{"formula": "Zn8CdSe9", "sg": "Cm", "case": "close pair", "xc": "HSE", "a-axis length [Å]": 7.036, "length of lattice vector b [Å]": 12.19, "unit cell dimension c [Å]": 20.10, "closest separation of the Cd atom pair [Å]": 4.062}
{"formula": "(100) orthorhombic CsRbPdSe₂ surface", "sg": "Imm2, no. 44", "case": "3.8 Å thick layer", "xc": "HISS", "electron affinity (EA) [eV]": 2.57}